Computed values

Ba2NiPuO6 (space group Fm-3m) by hybrid DFT (HSE06) -> largest sphere-integrated Pu moment magnitude 2.35 μB, largest sphere-integrated Ni moment magnitude 1.65 μB, largest sphere-integrated O moment magnitude 0.11 μB
CsUCl5 (space group C2/c) by r2SCAN+U -> electron effective mass m_e* along the a direction 28 m0
AgAsS2O8 (space group R-3) by DFT (r2SCAN) -> S–O nearest-neighbor distance 1.45 Å, As–O nearest-neighbor distance 2.14 Å, Ag–O nearest-neighbor distance 2.81 Å
PtTi3S8 (space group R-3m) by r2SCAN+rVV10 -> E above hull 63 meV per atom, atomization energy per atom 4.97 eV atom⁻¹, mass per unit volume 4.16 g cm⁻³, formation energy per atom including spin-orbit coupling -1.186 eV atom⁻¹
K3LaU2Te6 (space group C2/m) by r2SCAN+rVV10 -> magnitude of the U spin magnetic moment with spin-orbit coupling 2.65 μB
Li2MgCdAs2 (space group P-4m2) by r2SCAN shifted to the HSE06 gap -> calculated absorption edge offset above E_g 0.06 eV, energy at which direct absorption first reaches 10 per micrometre 2.65 eV, coefficient of direct absorption for 589 nm light 4.7 per μm, maximum theoretical PV efficiency for a 0.5-micrometer-thick absorber (direct absorption only) 28.5 %
CrMnAlC (space group P-3m1) by DFT (r2SCAN) -> bare plasma frequency ω_pl 3.04 eV, square root of the mean-square Fermi velocity 3.10 ×10⁵ m/s, ρλ 17.8 ×10⁻¹⁶ Ω m², minimum plasma energy ħω_p 1.04 eV, Drude plasma energy (maximum over directions) 3.65 eV, ρ_0λ along the best axis 12.4 ×10⁻¹⁶ Ω m²
RbK3H4 (space group I4/mmm) by DFT (r2SCAN) -> electron DOS effective mass 0.87 m0, effective density of states for electrons at T = 300 K 2e+19 per cm³, ΔE to next CB 0.20 eV, effective hole mass 1.8 m0, valence band DOS mass 2.7 m0, hole effective density of states (Nv) at 300 K 1.1e+20 per cm³
MgMn4O8 (space group R-3m) by r2SCAN+U -> formation energy from the elements -2.07 eV atom⁻¹
Pd6Zn5Sb (space group Cmmm) by DFT (r2SCAN) -> real part ε_1 of the complex permittivity for 633 nm light -6.9, imaginary relative permittivity (2nk) at 633 nm 8.7
In2Ga3Bi2 (space group C2/m) by r2SCAN+rVV10 -> In 5s projected DOS at the Fermi level (states/eV per In atom) 0.16, In 5p projected DOS at the Fermi level (states/eV per In atom) 0.21, Ga 4s projected DOS at the Fermi level (states/eV per Ga atom) 0.087, Ga 4p projected DOS at the Fermi level (states/eV per Ga atom) 0.25, Bi 6s projected DOS at the Fermi level (states/eV per Bi atom) 0.032, Bi 6p projected DOS at the Fermi level (states/eV per Bi atom) 0.48
Sr2PtCl8 (space group C2/m) by r2SCAN+rVV10 -> Pt–Cl nearest-neighbor distance 2.31 Å, Sr–Cl nearest-neighbor distance 2.79 Å
YAgAu4 (space group F-43m) by DFT (r2SCAN) -> Fermi-level density of states g(E_F) in the presence of SOC 0.46 per eV per atom
Mg(SCN)2·4H2O (space group P21/c) by hybrid DFT (HSE06) -> calculated E_g 5.39 eV
Tl4La3NpS8 (space group R-3m) by r2SCAN+rVV10 -> hole effective mass in the ab plane 2.5 m0
Tl3GeF7 (space group Cm) by r2SCAN+rVV10 -> atomic volume 17.9 Å³ per atom